Q: What does r²SCAN+rVV10 give for a surface Cu atom (bonded to 8 Cu, and to C of the adsorbate; 0.1 Å above the adsorbate-free surface's top heavy atom; one of 2 alike) beside the adsorbed product of the step ZnEt2 → ZnEt* + Et* on bare Cu(100) surface (areal coverage of 0.99 per square nanometer) (remark: the product may have lower forms)?
A: The lower end of the Cu–Cu bond-length range is 2.44 Å, the max. Cu-Cu bond distance is 2.56 Å and the r(Cu_surf–C_ads) is 2.14 Å.